LiLa(CO3)2 (C2/c), at 300 K | r2SCAN | lattice heat conductivity: 2.8 W/m·K | lattice thermal conductivity without isotope scattering: 2.8 W/m·K | phonon thermal conductivity for a grain size of 100 nm: 2.2 W/m·K | lattice thermal diffusivity (D_lat): 1.2 mm²/s | heat-capacity-weighted anharmonic phonon linewidth as a percentage of frequency: 2.3
Cs2OsCl5F (I4mm) | r2SCAN+rVV10 | principal component of the electric field gradient at the osmium site: 30.1 ×10²¹ V/m² | EFG asymmetry parameter η at the Os site: 0.00
Bi2Sb2Te3Se3 (R3m) | HSE06 + SOC | thermoelectric power of the undoped crystal parallel to the a axis at 300 K: 24 uV/K | thermoelectric power of the undoped crystal parallel to the a axis at 600 K: 18 uV/K | thermoelectric power of the undoped crystal parallel to the a axis at 900 K: 1 uV/K | S_c (undoped, 300 K): 94 uV/K | S_c (undoped, 600 K): 169 uV/K | S_c (undoped, 900 K): 211 uV/K
VCo5Pt6 (Immm) | r2SCAN + SOC | V orbital moment for magnetization along the a axis: 0.007 μB
Ag2HgSiSe2S2 (C2) | r2SCAN | Ag a-axis RMS displacement at 298 K: 0.204 Å | rms vibrational amplitude of Ag in the b direction at 298 K: 0.260 Å | root-mean-square displacement of silver along the c axis at 298 K: 0.234 Å | Hg a-axis RMS displacement at 298 K: 0.192 Å | rms vibrational amplitude of Hg in the b direction at 298 K: 0.179 Å | root-mean-square displacement of mercury along the c axis at 298 K: 0.178 Å
MgSeO3·2H2O (P21/c), at 300 K | r2SCAN | lattice heat conductivity: 2.9 W/m·K | lattice thermal conductivity without isotope scattering: 2.9 W/m·K | heat-capacity-weighted anharmonic phonon linewidth as a percentage of frequency: 3.2
MnAlGeO5 (Pnnm) | r2SCAN | Neel temperature: 102 K | Weiss temperature: -203 K | magnon bandwidth W: 31 meV | maximum magnon propagation speed: 12 km/s
Ca2Zr3O8 (C2/m), Nb on Zr's site, site 4h at 0 0.26 0.5, in the growth that favours it most | r2SCAN with HSE06 band edges | E_f(q = +1, E_F = E_VBM): -3.88 eV | E_f(q = 0, E_F = E_VBM): 0.51 eV | E_f(q = -1, E_F = E_VBM): 5.35 eV | E_f(q = -2, E_F = E_VBM): 10.69 eV | E_f(q = -3, E_F = E_VBM): 16.71 eV
SrOsF6 (P-1) | r2SCAN | magnitude of the Os quadrupole coupling constant: 734 MHz | maximum osmium nuclear quadrupole resonance (NQR) frequency: 367 MHz
cotunnite-type BaH2(100) grown on orthorhombic ZnSb(100) | r2SCAN+rVV10 with HSE06 band edges | valence band lineup (film measured from the substrate): -1.91 eV | conduction band lineup (film measured from the substrate): 1.31 eV
Ba4Ti3O10 (Fmm2), hydrogen interstitial, in the growth that favours it most | r2SCAN with HSE06 band edges | defect formation energy with E_F halfway between the VBM and CBM: 0.28 eV
Tl2CrCl3F (Cmmm) | r2SCAN+U+rVV10 | number of 3p electrons per chlorine atom in filled states: 5.5 | chlorine 3p band centre (filled states only, valence band top at zero): -3.80 eV | number of 2p electrons per fluorine atom in filled states: 5.7 | fluorine 2p band centre (filled states only, valence band top at zero): -5.96 eV